DFT results

- barium bismuth oxide BaBiO3 [Pnma]: DFT (PBEsol) B0 75 GPa [measured: BaBiO3 (C2/m): bulk modulus = 157 GPa (high-pressure X-ray diffraction)]
- lead copper tungsten oxide PbCu7W8O32 [C2]: r2SCAN+U B0 131 GPa
- palladium platinum boride Pd3PtB2 [Pm]: r2SCAN meta-GGA B0 195 GPa
- calcium oxide CaO2 [I4/mcm]: r2SCAN meta-GGA B0 122 GPa
- Ru3Ga [Pmma]: DFT-LDA B0 297 GPa
- magnesium titanium nitride Mg6Ti9N16 [R-3m]: r2SCAN meta-GGA B0 210 GPa
- Sc2Ge3Br12 [P-3]: r2SCAN+rVV10 B0 15 GPa
- sodium copper manganese oxide NaCu3Mn4O12 [Im-3]: r2SCAN meta-GGA B0 233 GPa
- thallium osmium oxide Tl2OsO5 [P6_3/m]: DFT (PBEsol) B0 27 GPa
- cubic PbTiO3 [Pm-3m]: r2SCAN meta-GGA B0 193 GPa [measured: PbTiO3 (tetragonal perovskite, P4mm): bulk modulus = 88 GPa (single crystal, Brillouin light scattering)]
- lead hafnium oxide PbHf3O8 [P2]: r2SCAN meta-GGA B0 169 GPa
- Zn18GaHf5Zr15N40 [P1]: r2SCAN meta-GGA B0 186 GPa